DFT results

melilite-type Ba₂CuGe₂O₇, point defect N(O) (next to 2 Ge), sublattice concentration 1/28 by DFT-r2SCAN → length of lattice vector a 8.508 Å, lattice parameter c 5.447 Å, average distance from the dopant site to its 2 nearest neighbors 1.828 Å, lattice volume change on a per-atom basis 0.394 %
ZnTe [F-43m], Ir substituting for Zn, 1 in 16 by DFT-HSE06 → length of lattice vector a 6.141 Å, average distance from the dopant site to its 4 nearest neighbors 2.631 Å, lattice volume change on a per-atom basis -0.237 %